Simulation summary

formula; system; theory; remark; result
bare m-HfO2(001) surface; etch step HF(g) → F (on 2 Hf) + H (on 1 O) (HF splitting its H-F bond, starting over Hf and O), 1.06 nm² cell; r2SCAN+rVV10; "not checked against measurements; other bonds change too; the surface is metastable, as it has a lower form"; ΔE of the same dissociation (separated reactants → most stable product found, not necessarily bonded as written) -3.18 eV
hydroxylated anatase TiO2(001) surface with 4.7 terminal OH per square nanometre; etch step HF(g) → F (on 1 Ti) + H (on 1 O) (HF splitting its H-F bond, starting over Ti and O), 1.28 nm² cell; ωB97M-V//r2SCAN+rVV10; "not checked against measurements; other bonds change too"; ΔE of the same dissociation (separated reactants → most stable product found, not necessarily bonded as written) -0.81 eV
fluorinated wurtzite ZnO(0001), with 5.6 bridging F per nm²; etch step *ZnF + HF(g) → *ZnF-F + H (on 1 O) (HF splitting its H-F bond), at a site with one O that starts bonded to Zn at 1.93, Zn at 1.93, Zn at 1.93 and Zn at 1.98 Å, 1.08 nm² cell; rev-vdW-DF2//r2SCAN+rVV10; "not checked against measurements; other bonds change too; the polar slab has an unscreened field"; energy of the same dissociation (from the separated reactants to its lowest product found, which may be bonded otherwise than in the equation) -0.70 eV
amorphous InGaZnO4 with an unpassivated surface; etch step HF(g) → F (on 1 Ga) + H (on 1 O) (HF splitting its H-F bond, starting over Ga and O), 1.16 nm² cell; RPBE//r2SCAN+rVV10; "not checked against measurements; one patch of a glass that a learned potential made; other bonds change too"; ΔE of the same dissociation (separated reactants → most stable product found, not necessarily bonded as written) -0.81 eV